Simulation summary

[r2SCAN] tetragonal HfO2, Ta interstitial (Ta_i) (remark: this charge state isn't settled): minimum Ta–O interatomic distance in charge state +5 = 1.96 angstrom, minimum Ta–O interatomic distance in charge state +3 = 2.15 angstrom, minimum Ta–O interatomic distance in charge state +1 = 2.17 angstrom
[DD-RSH-CAM] HfZrO4 [P-1, triclinic], Ta interstitial (Ta_i), alloy with an ordered atomic arrangement: minimum Ta–O interatomic distance in charge state +5 = 1.88 angstrom, minimum Ta–O interatomic distance in charge state +4 = 1.94 angstrom, minimum Ta–O interatomic distance in charge state +3 = 2.01 angstrom, minimum Ta–O interatomic distance in charge state +2 = 2.08 angstrom, minimum Ta–O interatomic distance in charge state +1 = 2.08 angstrom
[DD-RSH-CAM] A-La2O3, Ta interstitial (Ta_i): minimum Ta–O interatomic distance in charge state +5 = 1.97 angstrom, minimum Ta–O interatomic distance in charge state +3 = 2.17 angstrom, minimum Ta–O interatomic distance in charge state +2 = 2.21 angstrom, minimum Ta–O interatomic distance in charge state +1 = 2.24 angstrom